First-principles data

Crystal, Space group, Theory, Result
Hf2ZrCo, Cmcm, r²SCAN with spin–orbit coupling, magnetic anisotropy constant 0.20 MJ/m³; magnetic anisotropy energy 0.099 meV per magnetic atom
VMnNi6, P4/mmm, r²SCAN with spin–orbit coupling, magnetic anisotropy constant 0.18 MJ/m³; magnetic anisotropy energy 0.051 meV per magnetic atom; magnetic anisotropy field 0.67 T; magnetic hardness parameter 0.70; bound on the energy product 95 kJ/m³
Ni9Pt2Cu, P4/mmm, r²SCAN with spin–orbit coupling, magnetic anisotropy constant 1.95 MJ/m³; magnetic anisotropy energy 0.19 meV per magnetic atom; magnetic anisotropy field 7.8 T; magnetic hardness parameter 2.49; bound on the energy product 79 kJ/m³
Zr2Ni9Cu, P4/mmm, r²SCAN with spin–orbit coupling, magnetic anisotropy constant 0.16 MJ/m³; magnetic anisotropy energy 0.15 meV per magnetic atom
TiCrSb, Pnma, r²SCAN with spin–orbit coupling, magnetic anisotropy constant 0.26 MJ/m³; magnetic anisotropy energy 0.089 meV per magnetic atom
Zr5Mn4Ir, P4/mmm, r²SCAN with spin–orbit coupling, magnetic anisotropy constant 1.00 MJ/m³; magnetic anisotropy energy 0.29 meV per magnetic atom
Fe2Pd3, Cmcm, r²SCAN with spin–orbit coupling, magnetic anisotropy constant 0.82 MJ/m³; magnetic anisotropy energy 0.18 meV per magnetic atom; magnetic anisotropy field 1.7 T; magnetic hardness parameter 0.82; bound on the energy product 302 kJ/m³
Ti4FeRu3, Pmmm, r²SCAN with spin–orbit coupling, magnetic anisotropy constant 0.0090 MJ/m³; magnetic anisotropy energy 0.0063 meV per magnetic atom